DFT results

According to HISS, vacant O site in amorphous InGaZnO₄ (site mean) (remark: a learned potential made the glass; not checked against measurements; some of its traps are shallow in r2SCAN, and may ionise in a larger cell) has a (+2/0) defect level below the bottom of the conduction band of 0.18 eV, a thermodynamic transition level ε(+2/0) measured downwards from the CBM, after any downhill hop in each charge state of 0.06 eV and a +2/0 thermodynamic charge-state transition level below the conduction band minimum, one site for both charges of 0.32 eV.